Computed values

- Tl4OIBr (space group P21/m): r²SCAN+rVV10 Vzz(O) -0.88 ×10²¹ V/m², EFG asymmetry parameter η at the O site 0.95, modulus of the oxygen nuclear quadrupole coupling e²Qq/h 0.547 MHz, highest NQR transition frequency for O 0.146 MHz, Vzz(I) -8.11 ×10²¹ V/m², EFG asymmetry parameter η at the I site 0.41